We ran r²SCAN+SOC on cubic Laves phase ZrV2 and found that its density of states within about 0.4 eV of the Fermi level is 1.800 states/eV per atom.

When Ti2GeSi3 [P2/c] is calculated with r2SCAN, the density of states within about 0.4 eV of the Fermi level is 0.341 states/eV per atom.

When N substituting for O (next to 1 Ir and 2 Nb) in Ir2NbVO8 [Pmmm] (substituted fraction x = 1/16) is calculated with LDA, the density of states within about 0.4 eV of the Fermi level is 0.457 states/eV per atom, the spin polarisation near the Fermi level is 22.81 %, the net spin moment of the cell is 1.337 μB and the largest spin moment on one atom is 0.758 μB.

When Hf substituting for Y in YAuGe [Cmc21] (substituted fraction x = 1/8) is calculated with optB86b-vdW, the density of states within about 0.4 eV of the Fermi level is 0.294 states/eV per atom.

We ran PBE on InBi [P4/nmm] and found that its density of states within about 0.4 eV of the Fermi level is 0.385 states/eV per atom.

We ran LDA on a neutral missing Cu atom in CuCr2Se4 [Fd-3m] (supercell of 28 atoms) and found that its density of states within about 0.4 eV of the Fermi level is 0.408 states/eV per atom, its spin polarisation near the Fermi level is 60.47 %, its net spin moment of the cell is 19.52 μB and its largest spin moment on one atom is 2.442 μB.

When Cl substituting for C (site 3 of 3) in Hf2Zr2C3 [R3m] (8.33% Cl doping) is calculated with PBEsol, the density of states within about 0.4 eV of the Fermi level is 0.453 states/eV per atom.

When Mo substituting for Mn in Mn2AlB2 MAB phase [Cmmm] (25% Mo) is calculated with PBEsol, the density of states within about 0.4 eV of the Fermi level is 0.586 states/eV per atom, the spin polarisation near the Fermi level is 22.76 %, the net spin moment of the cell is 0.971 μB and the largest spin moment on one atom is 0.574 μB.

We ran PBEsol on neutral interstitial W in NbWSSe3 [P3m1] (supercell of 24 atoms) (remark: doubtful) and found that its density of states within about 0.4 eV of the Fermi level is 0.337 states/eV per atom.

We ran WC on In substituting for Si (next to 1 Hf, 2 Si, 4 Ti and 2 Zr) in HfZrTi2Si4 [P-1] (substituted fraction x = 1/16) and found that its density of states within about 0.4 eV of the Fermi level is 0.399 states/eV per atom.

When a neutral B vacancy (site 2 of 3) in hP12-WB2 [P63/mmc] (48-atom cell) is calculated with PBEsol, the density of states within about 0.4 eV of the Fermi level is 0.276 states/eV per atom.

We ran PBEsol on a neutral missing O atom (site 3 of 4) in W2ReO9 [Cmmm] (supercell of 24 atoms) (remark: doubtful) and found that its density of states within about 0.4 eV of the Fermi level is 0.317 states/eV per atom.

We ran PBE on Ni substituting for Co (site 6 of 7) in Co7Cu3 [Amm2] (7.14% Ni doping) and found that its density of states within about 0.4 eV of the Fermi level is 0.891 states/eV per atom, its spin polarisation near the Fermi level is -60.94 %, its net spin moment of the cell is 21.4 μB and its largest spin moment on one atom is 1.629 μB.

We ran r²SCAN+SOC on Nb2CIn MAX phase and found that its density of states within about 0.4 eV of the Fermi level is 0.427 states/eV per atom.

When O substituting for N in Ti2CN [R-3m] (substituted fraction x = 1/7) is calculated with AM05, the density of states within about 0.4 eV of the Fermi level is 0.318 states/eV per atom.

We ran PBEsol on S substituting for C in NbC [I4/mmm] (+1.6% equibiaxial strain parallel to (001), S doping level 25%) and found that its density of states within about 0.4 eV of the Fermi level is 0.460 states/eV per atom.